Computed values

Q: What does r2SCAN give for a Zr$_{\mathrm{Hf}}$ center in monoclinic hafnium dioxide (charge 0, atom: Hf with 7 O at 2.04 to 2.25 Å, 4.0 Å from the defect)?
A: The net Bader charge on Hf in the ground state is 2.65 e and the shift in the QTAIM atomic charge of Hf from its value in the defect-free crystal is 0.00 e.